Simulation summary

Li(i) in 3C-GaP (at the global minimum of its migration energy profile) was studied in DFT-HSE06 (remark: not checked against measurements), where its isotropic elastic dipole in charge state +1 with the Fermi level at the VBM (positive for lattice expansion) equals 4.6 eV.